Simulation summary

Compound	Case	Theory	Remark	Result
amorphous gallium zinc oxide with an atomic Ga:Zn ratio of 2:1	O atom (neighbours Ga at 1.83 Å (which has 4 O), Ga at 1.87 Å (5 O), Zn at 1.95 Å (4 O)), pristine, quenched model 1, 1 eV broadening, energies calibrated against the measured ZnO peak	r2SCAN with a full core hole	such values missed their lab check; a learned potential made the glass	onset of the O K-edge absorption (where the cross-section reaches 0.25 Mb) 532.74 eV; centroid of the O K-edge absorption (over 528 to 548 eV) 538.55 eV; peak energy of the O K-edge absorption (1st of 2 peaks) 534.9 eV; peak energy of the O K-edge absorption (2nd of 2 peaks) 540.0 eV
amorphous indium gallium oxide with an atomic In:Ga ratio of 2:1	O atom (neighbours Ga at 1.90 Å (which has 6 O), Ga at 1.93 Å (5 O), In at 2.06 Å (6 O)), pristine, quenched model 2, 1 eV broadening, energies calibrated against the measured ZnO peak	LAK with a full core hole on r2SCAN geometries	such values missed their lab check; a learned potential made the glass	onset of the O K-edge absorption (where the cross-section reaches 0.25 Mb) 532.17 eV; centroid of the O K-edge absorption (over 528 to 548 eV) 539.05 eV; peak energy of the O K-edge absorption (1st of 3 peaks) 534.3 eV; peak energy of the O K-edge absorption (2nd of 3 peaks) 538.0 eV; peak energy of the O K-edge absorption (3rd of 3 peaks) 541.5 eV
amorphous In-Ga-Zn-O (In:Ga:Zn = 2:3:1)	O atom (neighbours Ga at 1.80 Å (which has 4 O), In at 2.09 Å (5 O), In at 2.15 Å (5 O); 3.24 Å from the defect) at an O vacancy (charge +2; the missing O was bonded to 2 Ga and 1 Zn; nearest metals Ga at 1.7 Å, Ga at 2.3 Å, Zn at 2.5 Å, Ga at 3.4 Å and Zn at 3.7 Å), 1 eV broadening applied, energy calibrant: measured ZnO peak	LAK with a full core hole on r2SCAN geometries	such values missed their lab check; a learned potential made the glass; includes a lasting rearrangement of the glass	onset of the O K-edge absorption (where the cross-section reaches 0.25 Mb) 531.64 eV; centroid of the O K-edge absorption (over 528 to 548 eV) 538.43 eV; peak energy of the O K-edge absorption (1st of 4 peaks) 533.2 eV; peak energy of the O K-edge absorption (2nd of 4 peaks) 536.0 eV; peak energy of the O K-edge absorption (3rd of 4 peaks) 540.0 eV; peak energy of the O K-edge absorption (4th of 4 peaks) 542.8 eV
low-density a-InGaZnO4 (ρ = 4.75 g/cm³)	O atom (neighbours Ga at 1.86 Å (which has 4 O), Zn at 2.00 Å (3 O), Zn at 2.06 Å (4 O), In at 2.32 Å (6 O)), pristine, quenched model 8, 1 eV broadening, energies calibrated against the measured ZnO peak	r2SCAN with a full core hole	such values missed their lab check; a learned potential made the glass	onset of the O K-edge absorption (where the cross-section reaches 0.25 Mb) 532.05 eV; centroid of the O K-edge absorption (over 528 to 548 eV) 538.48 eV; peak energy of the O K-edge absorption (1st of 2 peaks) 533.8 eV; peak energy of the O K-edge absorption (2nd of 2 peaks) 537.8 eV
amorphous In-Zn oxide (In:Zn = 5:1)	O atom (neighbours In at 2.07 Å (which has 5 O), In at 2.13 Å (5 O), In at 2.13 Å (5 O), In at 2.22 Å (5 O)), defect-free, quenched sample 7, 1 eV broadening, energy scale calibrated to ZnO's measured peak	r2SCAN with a full core hole	such values missed their lab check; a learned potential made the glass	onset of the O K-edge absorption (where the cross-section reaches 0.25 Mb) 531.87 eV; centroid of the O K-edge absorption (over 528 to 548 eV) 538.65 eV; peak energy of the O K-edge absorption (1st of 3 peaks) 533.5 eV; peak energy of the O K-edge absorption (2nd of 3 peaks) 538.2 eV; peak energy of the O K-edge absorption (3rd of 3 peaks) 540.1 eV
amorphous indium zinc oxide with an atomic In:Zn ratio of 1:2	O atom (neighbours In at 2.04 Å (which has 5 O), Zn at 2.07 Å (5 O), In at 2.09 Å (6 O)), pristine, quenched model 1, 1 eV broadening, energies calibrated against the measured ZnO peak	r2SCAN with half a core hole	such values missed their lab check; a learned potential made the glass	onset of the O K-edge absorption (where the cross-section reaches 0.25 Mb) 530.84 eV; centroid of the O K-edge absorption (over 528 to 548 eV) 538.36 eV; peak energy of the O K-edge absorption (1st of 4 peaks) 532.9 eV; peak energy of the O K-edge absorption (2nd of 4 peaks) 536.0 eV; peak energy of the O K-edge absorption (3rd of 4 peaks) 537.4 eV; peak energy of the O K-edge absorption (4th of 4 peaks) 541.5 eV